Computed values

Q: What does HSE06+D3(BJ) give for trigonal Zr3SSe3Te2 (space group P3m1) ((0001) plane strained biaxially by -1.2%)?
A: The calculated band gap is 0.00 eV.